wurtzite ZnO (P63mc), C_O, charge -1, spin 1/2, about C1 symmetry, nucleus: Zn with 1 C at 1.96 Å and 3 O at 1.98 to 2.03 Å, 1.96 Å from the atom with the most spin | DFT-HSE06 (remark: the isotropic part lacks core polarization) | isotropic hyperfine coupling constant of ⁶⁷Zn: 73.1 MHz | axial hyperfine parameter b(⁶⁷Zn) (where A∥ = a + 2b): 7.57 MHz